At the PBEsol + Boltzmann transport with electron-phonon scattering level, B19 WIr [Pmma] (lattice parameters b < a < c) (remark: the same calculation in r2SCAN missed its lab check on Hall coefficients for a constant mean free path) shows an ordinary low-field Hall coefficient R_H for B ∥ a at 295 K (negative for electrons) of 2.75 ×10⁻¹⁰ m³/C, an ordinary R_H (B ∥ b, B → 0, 295 K) of 3.50 ×10⁻¹⁰ m³/C, an ordinary weak-field Hall coefficient at 295 K with the field along the c axis (negative for electron-like carriers) of 2.06 ×10⁻¹⁰ m³/C, a directional mean of the ordinary Hall coefficient for ω_cτ ≪ 1 at 295 K (R_H < 0 for electrons) of 2.77 ×10⁻¹⁰ m³/C and a μ_Hall (295 K, e-ph scattering only, from direction-averaged quantities) of 27 cm²/Vs.

According to r2SCAN+rVV10//rev-vdW-DF2, N2H4* → 2 NH2* on Rh(111) (remark: the same calculation in rev-vdW-DF2 missed its lab check; the slab's lower magnetic state isn't used) has a forward barrier E_a,fwd, referenced to the adsorbed reactant of 0.49 eV and a transition-state energy referenced to the vapour-phase reactant of -1.28 eV.

At the LC-ωPBE-D3(BJ)/SMD//B3LYP-D4 level, the rupture of the Si–N linkage of SiF3-N(SiH3)2, a molecular model of silicon nitride, by HF together with H3PO4 in aqueous medium (associative mechanism, 3 additional explicit waters, preformed etchant complex at 1 mol/L) (remark: this method missed its lab check; the change with temperature is unreliable; ωB97M-V's Si-N barriers are far below those from measured etch rates) shows a log10(k_Eyring/s⁻¹) per bond at 80 °C with 1 mol/L pre-associated etchant of 5.4 and a log10(k_Eyring/s⁻¹) per bond at 160 °C with 1 mol/L pre-associated etchant of 5.6.

According to RPBE//r2SCAN+rVV10, the reaction HCl(g) → HCl(surface, split or whole) on initially bare β-Si3N4(10-10), after adsorbing 0.8 HCl per nm² (1.32 nm² cell) (remark: not checked against measurements; a rebuilt layer, which a real surface needn't reach) has a mean reaction energy between zero coverage and this coverage of -3.63 eV.

According to ωB97M-V/SMD//B3LYP-D4 with no outer waters, aqueous C4H3O5³⁻ (singlet; ligand, in any protonation state: L-malate) has a q_IAO(most negative donor atom) of -1.05 e.

According to DD-RSH-CAM, Ru_Sc in ordered Sc0.125Al0.875N [Cm] (ordered phase of the alloy) (remark: less sure for a partly filled d or f shell) has a (+3/+2) level relative to the valence band maximum of 0.69 eV, a (+3/+2) level's depth below the conduction band minimum of 5.32 eV, a (+2/+1) level relative to the valence band maximum of 1.49 eV, a (+2/+1) level's depth below the conduction band minimum of 4.52 eV, a (+1/0) level relative to the valence band maximum of 3.50 eV and a (+1/0) level's depth below the conduction band minimum of 2.51 eV.

At the binary-encounter-Bethe (BEB) theory on Hartree-Fock orbitals with an ωB97M-V threshold level, gaseous CoCp(CO)2 (name: dicarbonyl(cyclopentadienyl)cobalt) (remark: not checked against measurements; its ionization threshold is unsure; Hartree-Fock's electronic state may differ from DFT's) shows a total electron-impact ionization cross section Q_ion(8 eV) of 0.111 Å², a total electron-impact ionization cross section Q_ion(10 eV) of 0.537 Å², a total electron-impact ionization cross section Q_ion(12 eV) of 1.16 Å², a total electron-impact ionization cross section Q_ion(15 eV) of 2.26 Å², a total electron-impact ionization cross section Q_ion(20 eV) of 5.09 Å² and a total electron-impact ionization cross section Q_ion(30 eV) of 10.5 Å².

According to B2GP-PLYP-D3(BJ)//ωB97X-D3(BJ), the gas-phase ion-pair formation e⁻ + NEtMe → CH3NCHCH3⁺ + H⁻ + e⁻ (parent molecule: ethylmethylaminyl radical) (remark: not checked against measurements) has a thermochemical threshold E_th(0 K) of 9.37 eV.

According to DD-PBE0 + transition-state theory with r2SCAN prefactors, H interstitial in amorphous In-Ga-Zn-O (In:Ga:Zn = 1:3:6) (model 5 (154 atoms/cell)) (remark: a learned potential made the glass; the activation energy is too high, to judge by measurements; the highest saddle's energy is only estimated) has an E_a from an Arrhenius fit of the defect diffusivity over 100–400 °C, charge state +1 of 1.21 eV and a log D_0 (base 10, D_0 in cm²/s) from the Arrhenius relation D = D_0 exp(-E_a/kT), q = +1, 100 to 400 °C of -2.0.

At the harmonic transition-state theory on optB88-vdW//rev-vdW-DF2 level, splitting of chemisorbed CO2 into adsorbed CO and an oxygen adatom on Si-terminated Mo3Si(110) (remark: the same calculation in rev-vdW-DF2 missed its lab check on barriers) shows a log10(k_f/s⁻¹) at 200 °C of 10.7, a log10(k_f/s⁻¹) at 300 °C of 11.3, a log10(k_f/s⁻¹) at 400 °C of 11.7, a log10 of the reverse reaction rate per site in s⁻¹ at unit coverages and 300 °C of -0.5 and a base-10 logarithm of the reactive sticking coefficient at 300 °C of -1.5.

According to PBEsol, monoclinic (P21/c) ZrO2 with Gd on 12.5% of cation sites and F on 6.25% of anion sites (unstressed, disorder represented by a single Zr28Gd4O60F4 quasirandom cell) (remark: not checked against measurements) has a mean high-frequency relative permittivity of 5.04.

At the transition-state theory on CCSD(T)//PBE0-D3(BJ) level, the gas-phase reaction Te(tBu)2 + H2O → Te(tBu)(OH) + isobutane (remark: not checked against measurements; the barrier from the reactants' complex may be much higher) shows a log10 of the pseudo-first-order rate constant in s⁻¹ at 100 Pa of co-reactant and 200 °C of -24.1, a log10 of the pseudo-first-order rate constant in s⁻¹ at 100 Pa of co-reactant and 300 °C of -19.4 and a log10 of the pseudo-first-order rate constant in s⁻¹ at 100 Pa of co-reactant and 400 °C of -16.1.

According to scalar-relativistic MP2, an isolated neutral F–Sr atom pair (state: lowest found, energy reference: free atoms) (remark: not checked against measurements) has a pair interaction energy at an interatomic distance of 0.45 Å of 962.8 eV, a pair interaction energy at an interatomic distance of 0.5 Å of 719.9 eV, a pair interaction energy at an interatomic distance of 0.6 Å of 419.4 eV, a pair interaction energy at an interatomic distance of 0.7 Å of 244.3 eV, a pair interaction energy at an interatomic distance of 0.8 Å of 141.6 eV and a pair interaction energy at an interatomic distance of 0.9 Å of 83.21 eV.

According to r2SCAN with HSE06 band edges, H_i in zinc-blende Ge0.5Si0.5 has a zero-phonon energy for hole capture at a centre of charge 0 of 0.81 eV, a Franck-Condon shift d_FC for capture of a hole by a center of charge 0 of 0.10 eV, an average vibrational quantum for hole capture by a center of charge 0 of 41 meV, a S (Huang–Rhys, lower bound) for h⁺ capture at q = 0 of 2.5, a classical hole capture barrier (q = 0) of 1.21 eV and an emission linewidth at 300 K for hole capture by the 0 charge state of 0.19 eV.

According to ωB97M-V//ωB97X-D3(BJ), the gas-phase dissociation MoO2EtCl → MoO2Et + Cl (remark: not checked against measurements) has an energy required to break the bond at T = 0 K of 4.22 eV.

According to r2SCAN+rVV10, MeOH adsorbed on fluorinated rutile TiO2(110), with 5.2 terminal F and 5.2 bridging F per nm² (molecular adsorption, coverage 0.87 nm⁻²) (remark: the surface is metastable, as it has a lower form) has a Q_Bader(adsorbate), net of 0.16 e and an adsorption-induced change in vacuum level, ΔE_vac of -0.89 eV.